Calculated properties

When Rb4ClF3 (space group Pm-3m) is calculated with PBEsol, the enthalpy of formation is -2.41 eV per atom.

We ran PET-MAD-S 1.6 (machine-learned potential) on rubidium azide (RbN3) (space group P4/mmm) and found that its enthalpy of formation is -0.22 eV per atom. In experiments on RbN3 (I4/mcm), the formation enthalpy is -0.29 kJ/mol.

We ran PBE+D3(BJ) on RbO3Cl (space group R3m) and found that its enthalpy of formation is -0.81 eV per atom. In the lab, it shows a formation enthalpy of -392.4 kJ/mol (298 K).

When TiWC2 (space group Pmm2) is calculated with PBEsol, the enthalpy of formation is -0.16 eV per atom.

We ran r2SCAN on cubic magnesium stannide and found that its enthalpy of formation is -0.26 eV per atom. Experimentally, Mg2Sn (Fm-3m) has a formation enthalpy of -76.57 kJ/mol, or -0.2645 eV/atom.

We ran LDA on CuLi2P (space group P6_3/mmc) and found that its enthalpy of formation is -0.62 eV per atom.

When SnNaSi (space group P4/nmm) is calculated with LDA, the enthalpy of formation is 0.08 eV per atom.

When TiCoCu2 (space group P4mm) is calculated with LDA, the enthalpy of formation is -0.14 eV per atom.

When TiSnS4 (space group I-4) is calculated with AM05, the enthalpy of formation is -0.67 eV per atom.

We ran PBEsol on ScRbS2 (space group R-3m) and found that its enthalpy of formation is -1.77 eV per atom.

When nickel monoaluminide (NiAl) (space group P-6m2) is calculated with PET-OMat-S (machine-learned potential), the enthalpy of formation is -0.46 eV per atom. Experimentally, NiAl (Pm-3m) has a formation enthalpy of -118 kJ/mol, or -0.609 eV/atom (ordered).

When Na4HI3 (space group Pm-3m) is calculated with PBE, the enthalpy of formation is -0.97 eV per atom.

We ran r2SCAN on WTiN2 (space group P-6m2) and found that its enthalpy of formation is -1.16 eV per atom.

When NbTiC (space group R3m) is calculated with MACE-MPA-0 (machine-learned potential), the enthalpy of formation is -0.58 eV per atom.

We ran LDA on AlCuNi (space group Imm2) and found that its enthalpy of formation is -0.37 eV per atom.

When β-lithium aluminide is calculated with PBE, the enthalpy of formation is -0.19 eV per atom. Measurements on LiAl (Fd-3m) find a formation enthalpy of -13 kcal/mol (298 K).